Q: What does linear response in r2SCAN give for orthorhombic TiHfN (space group Pmn2$_1$, #31)?
A: The dimensionless e-ph coupling constant is 0.44.

Q: What does r2SCAN give for the monoclinic Sn$_2$CuSb$_3$ (021) surface (space group Cc, #9)?
A: The surface energy per unit area is 0.55 J m-2.

Task: estimate the AMSET without the carriers' screening of phonons (r2SCAN's bands fitted to HSE06's, with spin-orbit coupling) result for rhombohedral CdPb$_3$Se$_4$ (space group R$\bar{3}$m, #166) (temperature: 600, bands: hse06, carriers: electrons, doping: 19).
Answer: Seebeck coefficient calculated with AMSET at 600 K and an electron concentration of 10¹⁹ cm⁻³ -326 uV/K, AMSET-calculated power factor (PF) at 600 K, maximised over electron concentration 17.4 μW/(cm K²), n-type PF_max at 600 K (AMSET, best axis) 19.4 μW/(cm K²), ratio of the maximum n-type power factor along the best axis to the worst-axis power factor at the same carrier concentration (AMSET, 600 K) 1.6 and zT_max (n-type, 600 K, assumed κ$_{lat}$) 0.64

Q: What does G₀W₀@r2SCAN give for orthorhombic V$_2$TiC (space group Cmcm, #63)?
A: The τ$_e$ at 2 eV (G₀W₀) is 6.2 fs, the electron λ$_{inel}$ (2 eV, G₀W₀) is 1.5 nm, the electron λ$_{inel}$ (5 eV, G₀W₀) is 0.3 nm, the G0W0 hole lifetime at 2 eV is 3.1 fs and the G0W0 hole inelastic mean free path at 2 eV is 0.5 nm.